Simulation summary

compound & symmetry & theory & result \\
\hline
La$_{2}$Cu$_{2}$In & P4/mbm & DFT-r2SCAN & electron-phonon interaction constant λ$_{el}$-ph 0.69; share of the total EPC constant due to the three lowest-frequency phonon branches 30 %; superconducting transition temperature 2.0 K; anisotropic superconducting transition temperature 2.1 K; critical temperature T$_{c}$ estimated with McMillan's equation 2.3 K; Allen-Dynes superconducting critical temperature 2.3 K \\
Sm$_{2}$Pd$_{2}$In & P4/mbm & DFT-r2SCAN & electron-phonon interaction constant λ$_{el}$-ph 0.48; share of the total EPC constant due to the three lowest-frequency phonon branches 21 %; superconducting transition temperature neglecting 4f magnetic moments 0.58 K; superconducting transition temperature from an anisotropic calculation without 4f moments 0.71 K; McMillan estimate of T$_{c}$ with the 4f electrons treated as non-magnetic 0.66 K; superconducting T$_{c}$^AD with 4f magnetism ignored 0.67 K \\
WMo$_{3}$ & Fm$\bar{3}$m & DFT-r2SCAN & electron-phonon interaction constant λ$_{el}$-ph 0.36; share of the total EPC constant due to the three lowest-frequency phonon branches 24 %; superconducting transition temperature 0.17 K; anisotropic superconducting transition temperature 0.26 K; critical temperature T$_{c}$ estimated with McMillan's equation 0.19 K; Allen-Dynes superconducting critical temperature 0.19 K \\
HfTa3C4 & Pm-3m & PBEsol + SOC & electron-phonon interaction constant λ$_{el}$-ph 0.66; share of the total EPC constant due to the three lowest-frequency phonon branches 30 %; superconducting transition temperature 5.2 K; anisotropic superconducting transition temperature 5.6 K; critical temperature T$_{c}$ estimated with McMillan's equation 6.3 K; Allen-Dynes superconducting critical temperature 6.5 K \\